trigonal In3As2Sb (space group P3m1), +1.2% shear, axes [1-100] and [0001]
functional: DFT (PBEsol)
strain energy: 0.262 meV atom⁻¹
shear stress τ: 0.233 GPa

TiMo (space group Cmmm)
functional: optB88-vdW
remark: without LO-TO splitting
highest phonon wavenumber at q = 0 (without LO–TO splitting): 226 cm^-1

NbSe2, isolated sheet, uniaxial Δa/a0 = +2% at fixed transverse dimensions, with a the shortest lattice vector
functional: DFT (PBE)
mean nearest-neighbour distance: 2.615 Å
geometric thickness (center to center of the outermost atoms): 3.334 Å
shortest bond length from Nb to its first coordination sphere: 2.615 Å
largest Nb–ligand distance in the first coordination shell: 2.628 Å

monoclinic TaSbO5 (space group P2/m), +1.2% (001) biaxial strain
functional: DFT (PBEsol)
cell length a: 6.333 Å
lattice parameter b: 3.823 Å
lattice constant c: 7.234 Å
theoretical density: 7.269 g/cc
mean nearest-neighbour distance: 1.956 Å
shortest bond length from Sb to its first coordination sphere: 1.931 Å

PdCu3InBi (space group P-6m2)
functional: r2SCAN meta-GGA
cell length a: 4.582 Å
lattice constant c: 5.637 Å
theoretical density: 10.06 g/cc
mean nearest-neighbour distance: 2.603 Å
shortest bond length from Bi to its first coordination sphere: 2.645 Å
largest Bi–ligand distance in the first coordination shell: 3.071 Å

rock-salt ScS (space group Fm-3m)
functional: DFT (PBEsol)
remark: without LO-TO splitting
highest phonon wavenumber at q = 0 (without LO–TO splitting): 328 cm^-1

cubic Sr2AlBiO6 (space group Fm-3m), P = 3 GPa
functional: DFT (PBEsol)
cell volume per atom: 12.3 Å³ per atom

orthorhombic MgGeN2 (space group Pna21)
functional: PBEsol+D3
hole effective mass mh* harmonically averaged over directions: 0.567 mₑ